{"formula": "CuAu-ordered GaAlN2", "sg": "P-4m2", "xc": "r2SCAN", "remark": "signs depend on the cell's orientation", "lattice-mediated part of the Pockels coefficient r51 [pm/V]": -0.71, "lattice-mediated part of the Pockels coefficient r13 [pm/V]": -0.65}
{"formula": "SrAl2SiO3N2", "sg": "P2_12_12_1, No. 19", "xc": "r2SCAN", "remark": "signs depend on the cell's orientation", "lattice-mediated part of the Pockels coefficient r41 [pm/V]": -0.02}
{"formula": "wurtzite AlN", "xc": "r2SCAN", "remark": "signs depend on the cell's orientation", "lattice-mediated part of the Pockels coefficient r51 [pm/V]": -0.50}
{"formula": "InAl3N4", "sg": "Cm", "xc": "r2SCAN", "remark": "signs depend on the cell's orientation", "lattice-mediated part of the Pockels coefficient r13 [pm/V]": 0.90, "lattice-mediated part of the Pockels coefficient r51 [pm/V]": 0.83, "lattice-mediated part of the Pockels coefficient r11 [pm/V]": 0.58, "lattice-mediated part of the Pockels coefficient r21 [pm/V]": -0.74, "lattice-mediated part of the Pockels coefficient r53 [pm/V]": 0.32, "lattice-mediated part of the Pockels coefficient r33 [pm/V]": -0.48}